First-principles data

In3Ga3SeS2Te3, sheet by DFT-PBEsol (remark: doubtful) → electron affinity 4.53 eV
monoclinic GeAs [C2/m, no. 12], freestanding sheet, layer count 2 by r2SCAN+D3(BJ) → electron affinity 3.84 eV
Zn3SeTe2 [Imm2, no. 44], (100) surface, t_film = 6.3 Å by HSE06@PBE → electron affinity 3.41 eV
ordered Bi2S1.5Se1.5 [C2/m, no. 12], freestanding sheet, layer count 2 by PBE+D3(BJ) → electron affinity 5.17 eV
griceite (LiF), (110) surface, t_film = 7.2 Å by HSE06@PBE → electron affinity 0.90 eV [lab value: LiF (Fm-3m): electron affinity 1 eV (nanostructure, 15 nm nanocrystalline film on Si(001), not epitaxial, (e)]
HfZrO4 [Pmmn], (100) surface, 3.6 Å film by HSE06@PBE → electron affinity 1.77 eV
BaCa2Sb2 [P-3m1], (11-20) surface, 10.2 Å film by DFT-PBEsol → electron affinity 1.94 eV
GeSi5 [Imm2, no. 44], (100) surface, film thickness: 3.9 Å, termination: H by LAK → electron affinity 2.67 eV
zinc-blende AlP [F-43m], (110) surface, 9.7 Å film by DFT (LDA) → electron affinity 4.90 eV
InAlO3 [C2/m, no. 12], (100) surface, t_film = 6.3 Å by DFT-PBEsol → electron affinity 4.20 eV
CaCl2 [Fm-3m, no. 225], (111) surface, t_film = 7.6 Å by HSE06@PBE → electron affinity 1.73 eV
ordered GaSe0.5S0.5 [Pmn21, no. 31], (100) surface, t_film = 9.3 Å by PBEsol+D3(BJ) → electron affinity 4.13 eV
WSe2, freestanding sheet by DFT-PBE → electron affinity 3.37 eV
As2Sb2Br5ClI6, freestanding sheet by DFT-PBE (remark: doubtful) → electron affinity 4.17 eV
CdCl2 [R-3m, no. 166], freestanding sheet, 1-layer-thick film by DFT-HSE06 → electron affinity 3.73 eV
As2Te3, neutral Te vacancy (site 2 of 2) in a sheet, 30-atom cell by DFT-PBEsol (remark: doubtful: it relaxed to a cell whose proportions differ from the given one's by over 8%) → electron affinity 3.75 eV